Crystal; System; Functional; Remark; Result
Si(110) with a monolayer of H (one on each outermost Si atom); etch step (*Si)(*SiH)2SiH + NH3(g) → (*SiH)2SiH(NH2) + *SiH (NH3 breaking the Si-Si back bond), 1.25 nm² cell; r2SCAN+rVV10; this method missed its lab check on barriers; "activation barrier relative to the adsorbed reactants 1.11 eV; energy of the transition state with respect to the infinitely separated reactants 0.97 eV; reverse barrier height 0.76 eV; overall energy barrier (largest rise from any state to a later one) 1.11 eV"
amorphous SiO2 with 1.4 free OH per nm²; ligand transfer O* + SO2Cl2 → O-SO2Cl* + Cl*, which hands Cl to a top Si atom (originally bonded to 4 O), 1.45 nm² cell; RPBE//r2SCAN+rVV10; "not checked against measurements; one patch of a glass that a learned potential made; the site is in a strained three-membered ring; the surface is metastable, as it has a lower form"; "activation barrier relative to the adsorbed state 2.30 eV; ETS − E_separated reactants 2.59 eV; activation energy of the reverse reaction 2.83 eV; overall barrier (largest rise from any state to a later one) 2.59 eV"